Computed values

r²SCAN gives EuCuSn2 (Cmcm, #63) a single-crystal elastic constant C11 of 79.9 GPa, a single-crystal elastic constant C12 of 33.5 GPa, a single-crystal elastic constant C13 of 41.2 GPa, a single-crystal elastic constant C22 of 111 GPa, a single-crystal elastic constant C23 of 53.2 GPa and a single-crystal elastic constant C33 of 104 GPa.
r²SCAN predicts that Ti5Ru6In (Immm, #71) has a ⟨V_Bader⟩(Ti) of 9.2 Å3, a ⟨V_Bader⟩(Ru) of 19.3 Å3 and a ⟨V_Bader⟩(In) of 14.9 Å3.
r2SCAN+rVV10 gives K3Sc3PaS8 (R-3m, #166) a net spin moment of 0.07 μ_B/atom.
r²SCAN gives LiCaBO3 (Pbca) a b-axis hole effective mass of 1.6 mₑ, a hole eff. mass (a direction) of 4.8 mₑ and a hole effective mass along the c axis of 10 mₑ.
r²SCAN predicts that Sm4Co3Ga16 (P4/mmm, #123) has a ⟨V_Bader⟩(Sm) of 17.9 Å3, a ⟨V_Bader⟩(Co) of 14.5 Å3 and a ⟨V_Bader⟩(Ga) of 18.1 Å3.
r²SCAN predicts that ScHf3Ti2 (P-62m, #189) has a reflectance at 450 nm of 57 %, a reflectance at 550 nm of 56 %, a reflectance at 633 nm of 55 % and a reflectance at 650 nm of 55 %.
r²SCAN gives NbCr2Ni9 (P4/mmm, #123) a real part of the relative permittivity at 633 nm of 1.5 and an imaginary part of the dielectric function at 633 nm of 41.
r²SCAN predicts that ZnCrN2 (I-42d, #122) has a mean atomic volume of 11.2 A^3/atom.
r2SCAN+U gives LiCr2F6 (Pc) an effective mass of electrons of 12.00 mₑ.
r²SCAN gives Ba2Pt6InGe (C2/m, #12) a reflectance at 450 nm of 53 %, a reflectance at 550 nm of 51 %, a reflectance at 633 nm of 52 % and a reflectance at 650 nm of 52 %.
r²SCAN gives Zr3C2Bi (P63/mmc, #194) a color coordinate L* of 76, a redness (a*) of 7, a b* (CIELAB color) of 9 and a chroma C* of 11.
r²SCAN gives K3VO3Se (P21/m, #11) an EFG Vzz (V) of 6.38 ×10²¹ V/m², an electric field gradient asymmetry η at the vanadium nucleus of 0.09, a V NQCC (absolute value) of 8.02 MHz, a highest-frequency V NQR line of 1.72 MHz, an EFG Vzz (Se) of 11.4 ×10²¹ V/m² and an electric field gradient asymmetry η at the selenium nucleus of 0.13.
r2SCAN+rVV10 predicts that CsAgBr2 (P4/nmm, #129) has an effective mass of electrons of 0.30 mₑ.
r²SCAN predicts that TaW7 (R-3m, #166) has an electron occupation of the 5d subshell per tantalum atom of 4.0, a mean energy of the filled tantalum 5d states measured from the Fermi level of -2.72 eV, an electron occupation of the 5d subshell per tungsten atom of 4.9 and a mean energy of the filled tungsten 5d states measured from the Fermi level of -3.00 eV.
r²SCAN predicts that Ac(OH)2Br (P21/m, #11) has a mean atomic volume of 15.5 A^3/atom.
r²SCAN gives ordered La3In0.75Ga0.25 (P4/mmm, #123) a density of states at the Fermi energy of 1.31 per eV per atom.
r2SCAN + SOC gives Fr2LiPS4 (Fddd, #70) a SOC-induced valence-band spin splitting of 0.00 meV, a linear spin-splitting coefficient for holes of 0.00 eV Å, a spin-orbit-induced spin splitting in the conduction band of 0.00 meV and a linear spin-splitting coefficient of the conduction band of 0.00 eV Å.
r²SCAN predicts that YPtGe2 (Cmcm) has a ρλ figure of merit along the worst transport axis of 32.3 ×10⁻¹⁶ Ω m².
r²SCAN predicts that Y2CuAg (P4/mmm, #123) has a ρλ figure of merit along the worst transport axis of 15.1 ×10⁻¹⁶ Ω m².
r2SCAN+rVV10 predicts that Bi2Cu2ScO4Te2 (I4/mmm) has a single-crystal elastic constant C11 of 148 GPa, a single-crystal elastic constant C12 of 86.1 GPa, a single-crystal elastic constant C13 of 39.8 GPa, a single-crystal elastic constant C33 of 94.9 GPa, a single-crystal elastic constant C44 of 30.6 GPa and a single-crystal elastic constant C66 of 73.1 GPa.
r²SCAN gives ScTi2AuN (P4/mmm, #123) a small-sphere absorption in water over the 400–700 nm range of 16 μm²/μm³ and a small-sphere absorption in water over the 700–1350 nm range of 4.7 μm²/μm³.
r²SCAN predicts that Sc2Ti4Sn3N3 (C2/c) has a calculated fundamental gap including spin–orbit effects of 0.00 eV.
r²SCAN predicts that SrPdF6 (R-3m, #166) has a mean atomic volume of 13.1 A^3/atom.
r2SCAN+U predicts that KUBr5 (C2/c, #15) has a b-axis hole effective mass of 11 mₑ and a hole eff. mass (a direction) of 15 mₑ.